Computed values

formula & symmetry & system & functional & result \\
\hline
Ga$_2$AlNP$_2$ & I-4m2 & (001) in-plane biaxial strain of -3.6%, no out-of-plane cell relaxation & r²SCAN & calculated energy gap 0.91 eV \\
LaPd$_4$Zn & Cmmm & -1.5% biaxial strain parallel to (100) & AM05 & mean density of states in a window of roughly ±0.2 eV centred on E$_F$ 0.372 states/eV per atom \\
ScGaN2 & P2/m & -2.4% biaxial strain in the (100) plane & HSE06 & lowest zone-centre optic mode frequency (negative when imaginary) 97.74 1/cm \\
ordered Ge$_{0.5}$Si$_{2.5}$N$_4$ & F-43m & uniaxial [111] strain of -1.6% & GAM & V/N 8.5 Å^3/atom \\